TaRbSe2 [P-6m2] / SCAN / hole effective mass (harmonic mean over directions): 0.581 m₀
CaSr2SbBr2Cl [P4/mmm] / DFT-r2SCAN / lattice constant a: 6.306 Å / lattice constant c: 6.232 Å / D_calc: 3.566 g cm⁻³ / average distance from each atom to its closest neighbor: 3.121 Å
SnSc2Se [R-3m] / MACE-MPA-0 (machine-learned potential) / bulk elastic modulus: 69 GPa
Gd3ScN [Pm-3m] / DFT-HSE06 / bulk elastic modulus: 69 GPa
TiHf2Te6 [P-3m1], biaxial ε∥ = -1%, (0001) plane / HSE06+D3(BJ) / average volume per atom: 26.4 Å³/atom
AgVZr [P4/nmm] / PET-OMAD-S (machine-learned potential) / bulk elastic modulus: 116 GPa
V2CGe [P63/mmc], external pressure of 9 GPa / DFT-HSE06 / electronic density of states near the Fermi level (within about 0.2 eV): 0.340 states/eV per atom
VZrI6 [P-31m], external pressure of 2 GPa / rVV10 (remark: not the ground state; without LO-TO splitting) / highest optical phonon frequency at Γ: 220 cm⁻¹
Mg4GeSe5 [I4/m] / DFT-r2SCAN / effective mass of electrons: 0.15 m₀
HfZrN2 [P4/mmm] / DFT-PBEsol / average volume per atom: 11.6 Å³/atom
ordered In0.25Ga0.5Al0.25As [I-42m] / TM / theoretical minimum vertical band gap: 0.916 eV
Hf2Rh6C [Fm-3m] / OFR2 / electronic density of states near the Fermi level (within about 0.2 eV): 0.672 states/eV per atom